First-principles data

Compound	Space group	System	Theory	Calculated VBM–CBM gap [eV]	measured
rock-salt PbTe	Fm-3m	-	GW (G0W0@PBE)	0.95	band gap 0.32 eV (direct)
monoclinic ordered In0.75Ga0.25N	Cc, monoclinic	-	r2SCAN	0.40	-
monoclinic CuAlSb2P2	C2, monoclinic	-	PBEsol	0.00	-
rhombohedral YInSc2O6	R32, rhombohedral	at 16 GPa	PBEsol	2.33	-
rhombohedral Zn2SnGeO6	R3, rhombohedral	+2% (0001) biaxial strain	HSE06@PBE	3.06	-
orthorhombic SnGeSi2O8	Imm2, orthorhombic	+2% (010) biaxial strain	BLYP	1.96	-
Sn2InTaO6	P4/mmm	-	HSE06@PBE	2.73	-
monoclinic ordered Si0.5Ge2.5N4	Pm, monoclinic	+1.5% (001) biaxial strain	vdW-DF2	2.38	-
hexagonal PbZnSSe	P63mc, hexagonal	-	HSE06@PBE	1.17	-
monoclinic LaSn2TaO6	C2/m, monoclinic	-	PBE	1.56	-
trigonal ordered In0.5Sc0.5N	P3m1, trigonal	+1% uniaxial deformation along [1-100]	PBE0	3.16	-
cubic boron nitride	-	-	GW (G0W0@PBE)	6.03	band gap 6.4 eV (zincblende, 300 K, indirect)